At the r2SCAN+rVV10 level, TaSnAlO$_{6}$ in P$\bar{4}$2$_{1}$m shows a formation energy of -2.8 eV/atom.
At the r2SCAN+U level, InAl2TiO6 in P-31m shows a formation energy of -2.7 eV/atom.
At the r2SCAN+U level, MoTiNiO$_{6}$ in Cm shows a formation energy of -2.2 eV/atom.
At the DFT-r2SCAN level, Hf11N12 in R-3m shows a formation energy of -1.8 eV/atom.
At the r2SCANh level, MnMgLi$_{5}$N$_{4}$ in Pmmn shows a formation energy of -0.6 eV/atom.
According to DFT-r2SCAN, SrIn2GeO6 in Cmmm has a formation energy of -1.9 eV/atom.
At the r2SCAN+U level, Ti$_{2}$Zn$_{2}$O$_{5}$ in Cm shows a formation energy of -2.5 eV/atom.
According to DFT-r2SCAN, Zr2Mn3Bi in P63/mmc has a formation energy of -0.2 eV/atom.
At the r2SCAN+rVV10 level, GaSi2Sb in Pm shows a formation energy of -0.1 eV/atom.
At the r2SCAN+rVV10 level, Bi$_{2}$S$_{6}$O$_{21}$ in P$\bar{1}$ shows a formation energy of -1.4 eV/atom.
At the DFT-HSE06 level, B$_{3}$P$_{3}$N$_{8}$ in Cc (no spin) shows a formation energy of -0.7 eV/atom.
According to r2SCAN+rVV10, LiY2TaS6 in P21/c (no spin) has a formation energy of -1.8 eV/atom.